{"compound": "Ga4AsPSb2", "space_group": "I-4", "system": "+1% uniaxial strain along [100]", "method": "r²SCAN-L", "calculated E_g^dir [eV]": 0.629}
{"compound": "SnSi5", "space_group": "No. 119", "system": "at 1.5 GPa", "method": "DFT-HSE06", "calculated E_g^dir [eV]": 0.922}
{"compound": "MgF2", "space_group": "Pa-3", "method": "optB88-vdW", "calculated E_g^dir [eV]": 6.769, "expt.": "MgF2 (P42/mnm): band gap 12.0 eV"}
{"compound": "Cs2K3NaH4Br2", "space_group": "Amm2", "method": "DSH", "calculated E_g^dir [eV]": 5.476}